1. ordered PdGe0.5Si0.5 in Pmn21, no. 31, -2% isotropic strain within the (100) plane: PET-OMat-S (machine-learned potential) volume 15.7 Å³/atom
2. PbAl2HfO6 in P4/mmm: MACE-MPA-0+D3(BJ) (machine-learned potential) volume 10.3 Å³/atom
3. AlB3N4 in Imm2, at 3 GPa: GFN1-xTB (tight binding) volume 9.7 Å³/atom
4. Zr2N2ClBr in Pmm2, no. 25: PBE+D3(BJ) volume 20.5 Å³/atom